First-principles data

Task: estimate the LAK on r2SCAN geometries result for an O atom (bonded to 4 In at 2.11 to 2.22 Å) in amorphous In2O3 (defect-free, quenched sample 4) (remark: such values missed their lab check; a learned potential made the glass).
Answer: C_Q(¹⁷O) -1.86 MHz